DFT results

Calculations on gaseous GeCl3(OMe)⁻ (doublet, anion of: trichloro(methoxy)germane) with ωB97X-D3(BJ) yield a zero-point energy E$_{ZP}$ of 1.231 eV. With ωB97X-D3(BJ), we obtain for gaseous BMe2(NHMe)⁺ (doublet, cation of: dimethyl(methylamino)borane) a zero-point energy E$_{ZP}$ of 3.541 eV. With ωB97X-D3(BJ), we obtain for gaseous Au(NH3) (name: amminegold) a zero-point energy E$_{ZP}$ of 1.014 eV, a min. harmonic vib. freq. of 240 cm-1 and a highest harmonic vibrational frequency of 3640 cm-1. With ωB97X-D3(BJ), we obtain for gaseous Mg(SH)⁺ (singlet, cation of: (sulfanyl)magnesium) a zero-point energy E$_{ZP}$ of 0.238 eV. Calculations on gaseous SiEt(OMe)⁺ (doublet, cation of: ethyl(methoxo)silicon) with ωB97X-D3(BJ) yield a zero-point energy E$_{ZP}$ of 2.944 eV. Calculations on gaseous WF5(NCO)⁺ (doublet, cation of: pentafluoro(isocyanato)tungsten) with ωB97X-D3(BJ) yield a zero-point energy E$_{ZP}$ of 0.670 eV. Calculations on gaseous AlMe3(C2H4)⁻ (doublet, anion of: (ethylene)trimethylaluminium) with ωB97X-D3(BJ) yield a zero-point energy E$_{ZP}$ of 4.222 eV. Calculations on gaseous c-C6H12 (name: cyclohexane) with ωB97X-D3(BJ) yield a zero-point energy E$_{ZP}$ of 4.676 eV. With ωB97X-D3(BJ), we obtain for gaseous Ge(OH)4⁺ (doublet, cation of: tetrahydroxygermane) a zero-point energy E$_{ZP}$ of 1.494 eV. With ωB97X-D3(BJ), we obtain for gaseous GeF2(NH2)2⁻ (doublet, anion of: diaminodifluorogermane) a zero-point energy E$_{ZP}$ of 1.510 eV. Calculations on gaseous TeOBr2⁻ (doublet, anion of: dibromooxotellurium) with ωB97X-D3(BJ) yield a zero-point energy E$_{ZP}$ of 0.094 eV. With ωB97X-D3(BJ), we obtain for gaseous AlCl2⁺ (singlet, cation of: aluminium dichloride) a zero-point energy E$_{ZP}$ of 0.095 eV. With ωB97X-D3(BJ), we obtain for gaseous IrCp(C2H4)(CO) (name: carbonyl(cyclopentadienyl)(ethylene)iridium) a zero-point energy E$_{ZP}$ of 4.061 eV. With ωB97X-D3(BJ), we obtain for gaseous PFCl (name: chlorofluorophosphorus) a zero-point energy E$_{ZP}$ of 0.105 eV. Calculations on gaseous AlHI2 (name: hydridodiiodoaluminium) with ωB97X-D3(BJ) yield a zero-point energy E$_{ZP}$ of 0.242 eV. Calculations on gaseous SCl3 (name: sulfur trichloride) with ωB97X-D3(BJ) yield a zero-point energy E$_{ZP}$ of 0.107 eV. With ωB97X-D3(BJ), we obtain for gaseous NbCl⁻ (sextet, anion of: niobium monochloride) (remark: a ground state's spin is unsure) a zero-point energy E$_{ZP}$ of 0.017 eV and an ω$_{e}$ of 276 cm-1. With ωB97X-D3(BJ), we obtain for gaseous Zr(NMe2)(OH)⁺ (doublet, cation of: (dimethylamido)(hydroxo)zirconium) a zero-point energy E$_{ZP}$ of 2.592 eV. With ωB97X-D3(BJ), we obtain for gaseous GeCl2(OMe2) (name: dichloro(dimethyl ether)germanium) a zero-point energy E$_{ZP}$ of 2.316 eV. Calculations on gaseous Mg(tBu)Cl (name: (tert-butyl)chloromagnesium) with ωB97X-D3(BJ) yield a zero-point energy E$_{ZP}$ of 3.317 eV. With ωB97X-D3(BJ), we obtain for gaseous IrCp(CO)⁻ (doublet, anion of: carbonyl(cyclopentadienyl)iridium) a zero-point energy E$_{ZP}$ of 2.469 eV. Calculations on gaseous Bi(OMe)3⁻ (doublet, anion of: trimethoxobismuth) with ωB97X-D3(BJ) yield a zero-point energy E$_{ZP}$ of 3.294 eV. With ωB97X-D3(BJ), we obtain for gaseous NiCl2(OMe2) (name: dichloro(dimethyl ether)nickel) a zero-point energy E$_{ZP}$ of 2.314 eV. With ωB97X-D3(BJ), we obtain for gaseous IrH(PF3) (name: hydrido(trifluorophosphine)iridium) a zero-point energy E$_{ZP}$ of 0.507 eV, a min. harmonic vib. freq. of 166 cm-1 and a highest harmonic vibrational frequency of 2430 cm-1.